First-principles data

## Ge1 Ni1 O6 Te1 [P312, #149], start: r²SCAN
DFT (r2SCAN) results
band gap of the r2SCAN run from which G0W0 starts: 2.36 eV

## Al1 Fe1 K1 Mg2 O12 Si3 [P1, #1], start: r²SCAN
DFT (r2SCAN) results
band gap of the r2SCAN run from which G0W0 starts: 1.81 eV

## Mn5 O8 [C2/m, #12], start: r²SCAN
DFT (r2SCAN) results
band gap of the r2SCAN run from which G0W0 starts: 1.00 eV

## orthorhombic CrVO4 [Cmcm, #63], start: r²SCAN
DFT (r2SCAN) results
band gap of the r2SCAN run from which G0W0 starts: 2.03 eV